Calculated properties

Crystal; Case; Functional; Remark; Result
regular Si-Si bond with added NH near the interface of nitrided SiO2 on Si(001); located in Si, interface 1 at a distance of 1.2 Å; TASK; "one site in one model; one charge is only metastable; a lower structure may be missing; the same calculation in HSE06 missed its lab check"; "E(0/-1) − E_V, with E_V of Si 3.73 eV; E(0/-2) − E_V, with E_V of Si 2.25 eV"
H_i near the interfaces of HfO₂ with a SiO₂ interlayer on Si(001); 0.7 Å into the Si from interface 1, the upper (001) face of Si against SiO₂, bonded to 2 Si at charge +1, bonded to 1 Si at charge -1; TASK; "one site in one model; a metastable level in HSE06; the same calculation in HSE06 missed its lab check"; "E(+1/0) − E_V, with E_V of Si 0.72 eV; E(0/-1) − E_V, with E_V of Si 0.81 eV"
vacant O site near the interface of the Hf₀.₅Zr₀.₅O₂/SiO₂ stack on the (001) face of Si; 2.3 Å into the amorphous SiO2 from interface 3, the second interface of SiO2 with Hf0.5Zr0.5O2, at a site bonded to 2 Si; r²SCAN; "one site in one model; one charge is only metastable; includes a wider rearrangement of the stack; not converged with the cell's size; the same calculation in HSE06 missed its lab check"; E(+2/0) − E_V, with E_V of Si -0.40 eV
interstitial hydrogen near the Si₄O₅N₂/Si(001) heterointerface; 0.9 Å into Si from interface 1, 1 N bond(s) at q = +1, 1 Si bond(s) at q = -1; HISS; "one site in one model; one charge is only metastable; a lower state of another sort isn't counted; its depth differs with its charge; the same calculation in HSE06 missed its lab check"; E(+1/0) − E_V, with E_V of Si 1.98 eV
interstitial H near the interface of HfO2 on Si(001); 7.9 Å into the Si from interface 2, the lower (001) face of Si against HfO2, bonded to 2 Si at charge +1, bonded to 1 Si at charge -1; HISS; "one site in one model; a metastable level in HSE06; its depth differs with its charge; the same calculation in HSE06 missed its lab check"; E(+1/0) − E_V, with E_V of Si 1.19 eV
an N vacancy near the interface of Si3N4 on Si(111); 1.2 Å into the amorphous Si3N4 from interface 2, at a site bonded to 3 Si; HISS; "one site in one model; the same calculation in HSE06 missed its lab check"; "E(+1/0) − E_V, with E_V of Si 0.74 eV; E(0/-1) − E_V, with E_V of Si 1.30 eV"
interstitial hydrogen near the Al₂O₃/Si(001) heterointerface; 0.2 Å into the Si from interface 2, the lower (001) face of Si against Al2O3, bonded to 1 O at charge +1, bonded to 1 Si at charge -1; r²SCAN; "one site in one model; one charge is only metastable; the same calculation in HSE06 missed its lab check"; E(0/-1) − E_V, with E_V of Si -0.23 eV